First-principles data

Task: estimate the r²SCAN result for Sr2Zn3Sn (Fmmm).
Answer: unscreened free-carrier plasma energy ħω_p 2.93 eV, minimum Drude plasma frequency over polarization directions 2.17 eV, lowest plasmon excitation energy 10.99 eV, plasmonic quality factor −ε_1/ε_2 at 633 nm 0.80, solar absorptivity of the opaque material 40 % and visible transmittance T_vis at a film thickness of 10 nm 46 %

Task: estimate the r²SCAN result for Ga₄Rh₂Y₃ (C2/m).
Answer: unscreened free-carrier plasma energy ħω_p 3.81 eV, minimum Drude plasma frequency over polarization directions 2.79 eV, lowest plasmon excitation energy 14.32 eV, plasmonic quality factor −ε_1/ε_2 at 633 nm 0.33, solar absorptivity of the opaque material 39 % and visible transmittance T_vis at a film thickness of 10 nm 30 %

Task: estimate the r²SCAN result for Hf₃Si₂ (P4/mbm).
Answer: unscreened free-carrier plasma energy ħω_p 3.58 eV, minimum Drude plasma frequency over polarization directions 3.32 eV, lowest plasmon excitation energy 18.75 eV, solar absorptivity of the opaque material 48 %, visible transmittance T_vis at a film thickness of 10 nm 26 % and width of the photon-energy range with hyperbolic dispersion 0.00 eV

Q: What does r²SCAN give for Mg2In5Bi (Pbam)?
A: The unscreened free-carrier plasma energy ħω_p is 6.21 eV, the minimum Drude plasma frequency over polarization directions is 5.86 eV, the lowest plasmon excitation energy is 11.39 eV, the plasmonic quality factor −ε_1/ε_2 at 633 nm is 1.6, the solar absorptivity of the opaque material is 14 % and the visible transmittance T_vis at a film thickness of 10 nm is 14 %.

Q: What does r²SCAN give for GeSnSrZn₂ (I4mm)?
A: The unscreened free-carrier plasma energy ħω_p is 3.74 eV, the minimum Drude plasma frequency over polarization directions is 2.89 eV, the lowest plasmon excitation energy is 12.92 eV, the solar absorptivity of the opaque material is 46 %, the visible transmittance T_vis at a film thickness of 10 nm is 18 % and the width of the photon-energy range with hyperbolic dispersion is 0.00 eV.

Task: estimate the r²SCAN result for MgAgAl (Pnma).
Answer: unscreened free-carrier plasma energy ħω_p 5.83 eV, minimum Drude plasma frequency over polarization directions 5.38 eV, lowest plasmon excitation energy 10.63 eV, plasmonic quality factor −ε_1/ε_2 at 633 nm 0.16, solar absorptivity of the opaque material 30 % and visible transmittance T_vis at a film thickness of 10 nm 15 %

Q: What does r²SCAN give for Ge₅La₅Rh₂ (C2/m)?
A: The unscreened free-carrier plasma energy ħω_p is 2.30 eV, the minimum Drude plasma frequency over polarization directions is 1.67 eV, the lowest plasmon excitation energy is 13.71 eV, the solar absorptivity of the opaque material is 47 %, the visible transmittance T_vis at a film thickness of 10 nm is 29 % and the width of the photon-energy range with hyperbolic dispersion is 0.00 eV.

Q: What does r²SCAN give for Au₃Si₂Sr (C2/m)?
A: The unscreened free-carrier plasma energy ħω_p is 4.22 eV, the minimum Drude plasma frequency over polarization directions is 2.88 eV, the lowest plasmon excitation energy is 13.69 eV, the plasmonic quality factor −ε_1/ε_2 at 633 nm is 0.36, the solar absorptivity of the opaque material is 40 % and the visible transmittance T_vis at a film thickness of 10 nm is 33 %.

Task: estimate the r²SCAN result for Al₂BaNi₂ (P4/nmm).
Answer: unscreened free-carrier plasma energy ħω_p 4.22 eV, minimum Drude plasma frequency over polarization directions 2.59 eV, lowest plasmon excitation energy 11.44 eV, plasmonic quality factor −ε_1/ε_2 at 633 nm 0.56, solar absorptivity of the opaque material 37 % and visible transmittance T_vis at a film thickness of 10 nm 35 %

Q: What does r²SCAN give for Au₄PdSc (C2/m)?
A: The unscreened free-carrier plasma energy ħω_p is 4.45 eV, the minimum Drude plasma frequency over polarization directions is 4.28 eV, the solar absorptivity of the opaque material is 42 %, the visible transmittance T_vis at a film thickness of 10 nm is 26 %, the width of the photon-energy range with hyperbolic dispersion is 0.00 eV and the mean ε2 over 800–2500 nm (interband only, no Drude term) is 36.

Task: estimate the r²SCAN result for GaHfPt (P-62m).
Answer: unscreened free-carrier plasma energy ħω_p 3.36 eV, minimum Drude plasma frequency over polarization directions 0.77 eV, lowest plasmon excitation energy 15.83 eV, onset of interband transitions 0.31 eV, solar absorptivity of the opaque material 47 % and visible transmittance T_vis at a film thickness of 10 nm 17 %

Task: estimate the r²SCAN result for one-dimensional long-period superstructure PdCu3 (P4/mmm).
Answer: unscreened free-carrier plasma energy ħω_p 5.84 eV, minimum Drude plasma frequency over polarization directions 5.63 eV, plasmonic quality factor −ε_1/ε_2 at 633 nm 0.66, solar absorptivity of the opaque material 30 %, visible transmittance T_vis at a film thickness of 10 nm 29 % and width of the photon-energy range with hyperbolic dispersion 0.00 eV

Task: estimate the r²SCAN result for InMg₂SnSr (I4mm).
Answer: unscreened free-carrier plasma energy ħω_p 4.01 eV, minimum Drude plasma frequency over polarization directions 2.72 eV, lowest plasmon excitation energy 11.38 eV, plasmonic quality factor −ε_1/ε_2 at 633 nm 0.04, solar absorptivity of the opaque material 47 % and visible transmittance T_vis at a film thickness of 10 nm 24 %

Q: What does r²SCAN give for Mo2Ru6B (Fm-3m)?
A: The unscreened free-carrier plasma energy ħω_p is 5.54 eV, the lowest plasmon excitation energy is 11.43 eV, the plasmonic quality factor −ε_1/ε_2 at 633 nm is 0.29, the solar absorptivity of the opaque material is 30 %, the visible transmittance T_vis at a film thickness of 10 nm is 9 % and the mean ε2 over 800–2500 nm (interband only, no Drude term) is 66.

Task: estimate the r²SCAN result for Cu₂GaNi₅ (I4/mmm).
Answer: unscreened free-carrier plasma energy ħω_p 4.48 eV, plasmonic quality factor −ε_1/ε_2 at 633 nm 0.61, solar absorptivity of the opaque material 31 %, visible transmittance T_vis at a film thickness of 10 nm 23 %, width of the photon-energy range with hyperbolic dispersion 0.00 eV and mean ε2 over 800–2500 nm (interband only, no Drude term) 56

Q: What does r²SCAN give for AuPd₇Sb₂ (I4/mmm)?
A: The unscreened free-carrier plasma energy ħω_p is 5.29 eV, the minimum Drude plasma frequency over polarization directions is 4.94 eV, the plasmonic quality factor −ε_1/ε_2 at 633 nm is 0.40, the solar absorptivity of the opaque material is 35 %, the visible transmittance T_vis at a film thickness of 10 nm is 29 % and the width of the photon-energy range with hyperbolic dispersion is 0.00 eV.

Q: What does r²SCAN give for HoSiTi (P4/nmm)?
A: The unscreened free-carrier plasma energy ħω_p is 2.82 eV, the minimum Drude plasma frequency over polarization directions is 1.80 eV, the lowest plasmon excitation energy is 15.63 eV, the solar absorptivity of the opaque material is 51 %, the visible transmittance T_vis at a film thickness of 10 nm is 24 % and the width of the photon-energy range with hyperbolic dispersion is 0.00 eV.

Task: estimate the r²SCAN result for Ni₉Ti₂Zr (R3m).
Answer: unscreened free-carrier plasma energy ħω_p 2.21 eV, minimum Drude plasma frequency over polarization directions 2.09 eV, lowest plasmon excitation energy 15.16 eV, solar absorptivity of the opaque material 38 %, visible transmittance T_vis at a film thickness of 10 nm 9 % and width of the photon-energy range with hyperbolic dispersion 0.00 eV

Task: estimate the r²SCAN result for AuCu₅La₆ (Immm).
Answer: unscreened free-carrier plasma energy ħω_p 4.65 eV, minimum Drude plasma frequency over polarization directions 4.50 eV, lowest plasmon excitation energy 10.83 eV, plasmonic quality factor −ε_1/ε_2 at 633 nm 0.09, solar absorptivity of the opaque material 41 % and visible transmittance T_vis at a film thickness of 10 nm 28 %

Task: estimate the r²SCAN result for ScHfIr4Si2 (Amm2).
Answer: unscreened free-carrier plasma energy ħω_p 3.44 eV, minimum Drude plasma frequency over polarization directions 2.60 eV, lowest plasmon excitation energy 21.73 eV, solar absorptivity of the opaque material 45 %, visible transmittance T_vis at a film thickness of 10 nm 23 % and width of the photon-energy range with hyperbolic dispersion 0.00 eV

Q: What does r²SCAN give for Ag₃SnSr₂Zn₄ (P-4m2)?
A: The unscreened free-carrier plasma energy ħω_p is 4.39 eV, the minimum Drude plasma frequency over polarization directions is 2.38 eV, the lowest plasmon excitation energy is 10.06 eV, the plasmonic quality factor −ε_1/ε_2 at 633 nm is 0.67, the solar absorptivity of the opaque material is 29 % and the visible transmittance T_vis at a film thickness of 10 nm is 27 %.

Task: estimate the r²SCAN result for GaGeRh₄Zn₂ (P4/mmm).
Answer: unscreened free-carrier plasma energy ħω_p 4.80 eV, minimum Drude plasma frequency over polarization directions 4.73 eV, lowest plasmon excitation energy 19.44 eV, solar absorptivity of the opaque material 47 %, visible transmittance T_vis at a film thickness of 10 nm 24 % and width of the photon-energy range with hyperbolic dispersion 0.00 eV

Q: What does r²SCAN give for Ag₂Mg₂Zn₃ (C2/m)?
A: The unscreened free-carrier plasma energy ħω_p is 7.31 eV, the minimum Drude plasma frequency over polarization directions is 6.37 eV, the lowest plasmon excitation energy is 10.60 eV, the plasmonic quality factor −ε_1/ε_2 at 633 nm is 0.96, the solar absorptivity of the opaque material is 21 % and the visible transmittance T_vis at a film thickness of 10 nm is 23 %.

Q: What does r²SCAN give for BiPd₅Sn (P4/mmm)?
A: The unscreened free-carrier plasma energy ħω_p is 4.42 eV, the minimum Drude plasma frequency over polarization directions is 4.02 eV, the plasmonic quality factor −ε_1/ε_2 at 633 nm is 0.59, the solar absorptivity of the opaque material is 36 %, the visible transmittance T_vis at a film thickness of 10 nm is 25 % and the width of the photon-energy range with hyperbolic dispersion is 0.00 eV.